Relaxed structures from a DFT study of interstitial B in Ta2O5 (C2/c)

They can include metastable forms and reference structures, such as a clean host or a free molecule. Learned potentials proposed many of the starting structures, and made any amorphous part.

A periodic cell (BO50Ta20, charge +1), relaxed in r2SCAN with forces of up to 0.49 eV/Å left:
71
Lattice="6.4114 -7.3006 0.0282 -7.7548 -2.4335 5.341 -5.068 -7.3006 -5.3974" pbc="T T T"
Ta -0.828 -13.401 -4.161
O -5.499 -7.156 -4.21
Ta -3.622 -11.058 -3.988
Ta -3.507 -6.087 -3.753
O -1.788 -14.954 -3.38
O -1.879 -10.041 -3.366
B -4.813 -8.04 -3.418
O -4.575 -9.326 -3.108
O 1.995 -12.002 -2.75
O -0.792 -12.444 -2.591
O -7.182 -9.985 -2.583
O -0.712 -7.51 -2.526
O -3.327 -11.787 -2.037
O 3.12 -9.409 -2.031
O -3.061 -6.815 -1.808
Ta -1.491 -10.937 -1.461
Ta -7.849 -8.513 -1.454
O 0.309 -10.236 -1.389
O -6.075 -12.682 -1.341
O -6.077 -7.785 -1.334
Ta 2.166 -6.117 -1.328
Ta -1.305 -5.997 -1.314
O 0.46 -5.27 -1.32
Ta -4.335 -13.458 -1.205
Ta 2.086 -10.88 -1.238
Ta -4.213 -8.307 -1.238
O -2.446 -9.336 -0.751
O -2.44 -14.249 -0.698
O -8.856 -11.842 -0.688
O 3.948 -6.968 -0.712
O -2.425 -4.489 -0.686
O -4.92 -9.97 -0.266
O 1.458 -7.582 -0.159
O -4.945 -14.906 -0.066
O -4.956 -5.104 -0.133
O 1.461 -2.736 -0.122
O -7.8 -14.399 0.113
O -1.449 -11.879 0.122
O -7.903 -9.463 0.128
O -1.457 -2.171 0.115
O -1.328 -7.002 0.221
O -3.94 -12.507 0.646
O -10.406 -10.117 0.693
O -3.926 -7.6 0.651
O 2.469 -5.257 0.694
O -3.964 -2.782 0.658
Ta -8.483 -6.094 1.193
Ta -2.119 -3.671 1.247
O -6.733 -11.659 1.29
Ta -8.496 -10.952 1.272
Ta -4.944 -10.931 1.294
O -0.323 -9.269 1.334
Ta -2.077 -8.53 1.259
O -6.726 -6.808 1.302
O -0.35 -4.402 1.331
Ta 1.435 -8.52 1.433
Ta -4.968 -6.052 1.435
O -3.13 -10.077 1.952
O -9.509 -7.63 1.987
O -3.117 -5.206 2.018
O -5.642 -9.454 2.428
O 0.776 -7.052 2.569
O -5.636 -4.604 2.561
O -2.098 -7.575 2.821
O -8.515 -5.142 2.77
O -4.585 -6.973 3.355
O -4.624 -2.097 3.365
Ta -2.781 -10.963 3.9
O -1.003 -10.259 4.005
Ta -2.781 -6.064 3.953
Ta -5.633 -3.618 4.131
